DFT results

compound & space group & method & formation energy per atom [eV atom⁻¹] \\
\hline
NeSrTa2O6 & Amm2 & HSE06 & -2.73 \\
MgTiBr4 & R-3m & r2SCAN+rVV10 & -1.54 \\
Mn2VF6 & P4_2/mnm & r2SCAN+U & -2.97 \\
antimony pentafluoride & P-1 & r2SCAN+D4 & -2.41 \\
NpRh2Al & I4/mmm & r2SCAN & -0.74 \\
Ni3AsO6 & P1 & r2SCAN+U & -1.26 \\
Er3Rh5Zn2 & R-3m & r2SCAN & -0.78 \\
Lu3O4F & C2/c & r2SCAN & -3.78 \\